[r2SCAN+U] CuF₇FeRb [Cm]: formation energy from the elements = -2.4 eV per atom
[r2SCAN+rVV10] InScSeTe [R3m]: formation energy from the elements = -1.2 eV per atom
[r2SCAN meta-GGA] lithium thiophosphate [R3c]: formation energy from the elements = -1.0 eV per atom
[HSE06 hybrid DFT] F₆LiRb₂Y [Fm-3m]: formation energy from the elements = -3.5 eV per atom
[r2SCAN meta-GGA] AsMnNaO₇P [P1]: formation energy from the elements = -2.0 eV per atom
[r2SCAN meta-GGA] GaGe₂La₂ [Cmcm]: formation energy from the elements = -0.8 eV per atom
[r2SCAN+D4] C5H2NCl5 [Cm], no spin: formation energy from the elements = -0.1 eV per atom
[r2SCAN meta-GGA] AgBiCl6 [R-3]: formation energy from the elements = -0.7 eV per atom
[r2SCANh] AgF₆LiNi [P4₂nm]: formation energy from the elements = -2.1 eV per atom
[r2SCAN meta-GGA] CdCsHoTe₃ [Cmcm]: formation energy from the elements = -1.3 eV per atom
[r2SCAN meta-GGA] CuScSi [P-6m2]: formation energy from the elements = -0.7 eV per atom
[r2SCAN meta-GGA] Ba₂NdZn₆ [Imma]: formation energy from the elements = -0.3 eV per atom